We ran r²SCAN+rVV10 on K2Pt(OH)6 (P-3, trigonal) and found that its hole mass (in the ab plane) is 13 m_e and its hole mass (along c) is 2.0 m_e. We ran r2SCAN on MgNi2As (Cmcm, orthorhombic) and found that its interband ε2 (3 eV) is 12 and its interband ε2 (5 eV) is 6.8. When LiRaYO3 (Cmcm, orthorhombic) is calculated with r2SCAN, the electron mass (along a) is 0.28 m_e, the electron mass (along b) is 0.79 m_e and the electron mass (along c) is 1.1 m_e. We ran r2SCAN on 6H hexagonal perovskite Ba3SrTa2O9 and found that its electrons per atom (filled shells, Ba 5p) is 5.9, its band centre from the valence band top (filled shells, Ba 5p) is -10.68 eV, its electrons per atom (filled shells, Ta 5d) is 2.4, its band centre from the valence band top (filled shells, Ta 5d) is -3.03 eV, its electrons per atom (filled shells, O 2p) is 5.1 and its band centre from the valence band top (filled shells, O 2p) is -1.66 eV.